Computed values

When an H atom (of a hydroxyl; nearest O at 0.993 and 1.67 Å; its O has Zn at 1.97 Å (which has 4 O), Zn at 2.09 Å (4 O), Zn at 2.22 Å (5 O)) at interstitial H (charge +1; as a hydroxyl; nearest metals Zn at 2.3 Å, Zn at 2.4 Å, Zn at 2.5 Å, Zn at 2.5 Å and Zn at 2.8 Å) in amorphous indium-zinc oxide (1:5 In:Zn) is calculated with HSE06 on r2SCAN geometries (remark: such values missed their lab check, which had only other elements; a learned potential made the glass), the ²H quadrupole coupling C_Q (eQV_zz/h) is 0.209 MHz and the electric-field-gradient (EFG) asymmetry η is 0.06.